r²SCAN gives a Ga atom (bonded to 5 O; 3.91 Å from the defect) at an O vacancy holding one H (charge +1; as H on metal; the missing O was bonded to 4 In; nearest metals In at 2.0 Å, In at 2.3 Å, In at 2.5 Å, In at 2.7 Å and In at 3.6 Å) in amorphous InGaZnO_x (In/Ga/Zn molar ratio 2/1/1) (remark: not checked against measurements; a learned potential made the glass; without the cell's charged background, about 0.2 eV higher per unit of positive charge; with the core hole its sign may differ) a Ga 1s BE shift (initial state only) vs. mean Ga BE of the defect-free film of -0.13 eV and an initial-state gallium 1s core-electron binding energy minus that of the same atom without the defect of 0.23 eV.

optB88-vdW//rev-vdW-DF2 predicts that the elementary step NbF5* + SiCl3* → NbF4* + SiCl3F* on Si-terminated NbSi2(10-12) (remark: the same calculation in rev-vdW-DF2 missed its lab check; further bonds break past the saddle) has an activation energy relative to the separately adsorbed reactants of 0.43 eV.

B2GP-PLYP-D3(BJ)//ωB97X-D3(BJ) gives the gas-phase dissociative ionization e⁻ + TiCp2Cl2 → TiCpCl2 + Cp⁺ + 2 e⁻ (remark: not checked against measurements) a 0 K thermochemical limit for the reaction of 11.04 eV.

ωB97X-D3(BJ) gives the gas-phase reaction Al(CH3CH(CH3)O)(CH3)2 + Si(O)(OSiH3)2 → Al(OSi(CH3)(OSiH3)2)(CH3CH(CH3)O)(CH3) (second reactant: a molecular model of a silanone, which is an Si=O; surface modeled: silica) (remark: the new group bends back onto the metal, which a surface may not allow) a partial charge on the product's aluminum atom (Hirshfeld scheme) of 0.58 e and a product Hirshfeld net charge on the reaction-site Si of 0.55 e.

DD-PBE0 on HSE06 geometries predicts that Al on Si's site next to a vacancy of C in 4H-SiC (P63mc) (4H polytype, charge -2, spin 1/2, on the hexagonal site of Si and the quasi-cubic site of C, about Cs symmetry, nucleus: C with 4 Si at 1.85 to 1.91 Å, 3.73 Å from the atom with the most spin, mean of 2 alike) has a ¹³C Fermi contact term a of 2.55 MHz, a ¹³C anisotropic hyperfine parameter b (A∥ = a + 2b) of 1.05 MHz and a Voronoi atomic spin population ρ of 0.009 electrons.

transition-state theory on rev-vdW-DF2//r2SCAN+rVV10 predicts that the reaction MoCl5 → MoCl4* + Cl* at a full inhibitor layer of benzaldehyde (bound by benzaldehyde → C7H5O* + ½ H2; 2.0 per nm²), less one molecule per cell, on bare W(110) (1.48 nm² cell, gas at 10 Pa) (remark: not checked against measurements; its electronic state is in doubt; with estimated vibrations) has an Arrhenius activation energy at 400 °C, relative to the adsorbed state of 0.41 eV, a log10 of the surface reaction rate constant relative to the adsorbed state, k in s⁻¹, T = 400 °C of 10.1, a base-10 logarithm of the reverse rate coefficient in s⁻¹ at 400 °C of 9.9 and a base-10 logarithm of the per-site forward rate in s⁻¹ at 400 °C, assuming no reverse reaction of 4.1.

HSE06 on r2SCAN+rVV10 geometries gives the tetragonal P42/nmc phase of HfO2 in which yttrium replaces 6.25% of the cations, filling consecutive cation planes normal to the polar phase's b axis one at a time, and 1.56% of the oxygen atoms are removed for charge balance (stress-free, Hf30Y2O63 cell) (remark: not checked against measurements; the tetragonal cell is distorted, and is tetragonal only on average) a theoretical band gap (counting any defect levels) of 5.94 eV.

ωB97M-V/SMD//B3LYP-D4 gives the aqueous cleavage of the Si-H bond of SiH3-H by OH⁻ (3 further explicit waters, etchant at 1 mol/L, an alternative to the lowest path found, associative path) (remark: this method missed its lab check) a maximum Gibbs energy rise from the reactants or any minimum to a later transition state at 25 °C of 77.8 kJ mol⁻¹.

HSE gives the Vac(N)-Vac(B) associate in h-boron nitride (at the measured lattice, charge -1, spin 1/2, about C2v symmetry, nucleus: N with 3 B at 1.44 to 1.50 Å, 2.48 Å from the atom with the most spin, mean of 2 alike) a p-orbital spin population in the atom's PAW sphere of 0.015 electrons.

RPBE predicts that the Ru vacancy on the Al-terminated (111) surface of CsCl-type RuAl (ideal cut, lowest-energy termination) (remark: not checked against measurements; this ideal face wouldn't be stable in equilibrium; uses lower magnetic states in which it wasn't relaxed) has a 300 °C effective formation energy referred to the bulk crystal at stoichiometry of 0.00 eV.

harmonic transition-state theory on r2SCAN+rVV10//rev-vdW-DF2 predicts that the dissociation step *CCCC → *CCC + *C on the Si-terminated (111) facet of NiSi2 (remark: the same calculation in rev-vdW-DF2 missed its lab check on barriers; a much lower path may exist) has a log10 of the reverse rate coefficient in s⁻¹ per surface site at 300 °C, for unit coverages of the reacting species of 3.9.

r²SCAN gives oxygen interstitial defect in amorphous In-Ga-Zn oxide of metal composition In:Ga:Zn = 1:2:1 (at a site where it rests at charge 0 as a peroxide ion, with O bonded to Zn at 2.00 Å, Zn at 2.03 Å, Zn at 2.14 Å, and O bonded to Ga at 2.03 Å, Fermi level at the conduction band minimum, against ½O2) (remark: a learned potential made the glass; not checked against measurements, and a related check on crystals missed; a single hole may be bound too weakly; one site in one model) a defect formation energy E^f[X^q] for q = -1 of 0.39 eV.

transition-state theory on rev-vdW-DF2//r2SCAN+rVV10 predicts that the etch step (*Si)2(*SiCl)GeCl + HCl(g) → (*Si)(*SiCl)GeCl2 + *SiH (HCl breaking the Ge-Si back bond; Ge in place of the reacting Si atom) on Si(100)-(2×1) slab fully Cl-capped at the dimers, one Cl per dimer atom (1.18 nm² cell) (remark: r2SCAN+rVV10 missed its lab check on barriers; a lower path may exist) has a log10(rate/s⁻¹) per free site, from the gas at 1 Torr and 25 °C of -20.6, a log10(rate/s⁻¹) per free site, from the gas at 1 Torr and 250 °C of -10.6, a log10(rate/s⁻¹) per free site, from the gas at 1 Torr and 600 °C of -5.1 and a log10 of the kinetic constant in s⁻¹ for the adsorbed molecule passing over the barrier at 25 °C of -14.1.

HSE06 on r2SCAN geometries predicts that an O atom (bonded to 2 In and 2 Zn; 2.58 Å from the defect) at an O vacancy holding two H (charge 0; as two H on metals; the missing O was bonded to 2 In and 2 Zn; nearest metals In at 2.0 Å, Zn at 2.2 Å, In at 2.3 Å, Zn at 2.5 Å and Zn at 3.5 Å) in amorphous InGaZnO4 of low density (5.53 g/cm³) (remark: such values missed their lab check; a learned potential made the glass) has a ¹⁷O NMR quadrupolar coupling parameter C_Q of 1.97 MHz.

LAK + Boltzmann transport with a constant mean free path predicts that CaCu4In (F-43m) (r2SCAN structure) (remark: not checked against measurements) has a transverse orbital magnetoresistance ratio averaged over three axes for field times mean free path of 100 T nm of 1.0 %, a transverse orbital magnetoresistance ratio averaged over three axes for field times mean free path of 1000 T nm of 29 %, a longitudinal orbital magnetoresistance Δρ/ρ at Bℓ = 100 T nm, averaged over three axes of 0.51 % and a longitudinal orbital magnetoresistance Δρ/ρ at Bℓ = 1000 T nm, averaged over three axes of 11 %.

r²SCAN gives SiGe (F-43m) with Sn replacing 0.926% of the Si atoms (2.2×10²⁰ cm⁻³) (ordered alloy, periodic array of neutral dopants, at the undoped r2SCAN lattice, no spin-orbit coupling) (remark: not checked against measurements) an undoped-host L-valley offset E_L − E_c of 0.421 eV and a Δ(E_L − E_c) of the L conduction valley on doping of -0.001 eV.